DFT results

r²SCAN molecular dynamics run on bare W(100), one impact of a neutral 8 eV He atom, incident along the normal, on a line that passes 1.63 Å from W at the top and 1.06 Å from W 1.5 Å below the top, slab at 0 K (remark: not checked against measurements; one trajectory, not a mean) finished: kinetic energy Ek of He after scattering from the surface = 6.96 eV, reflected He energy as a percentage of its incident energy = 87.0 %, exit angle of the scattered He from the surface normal = 15 °, θ_scat of reflected He (measured from the incident direction) = 165 °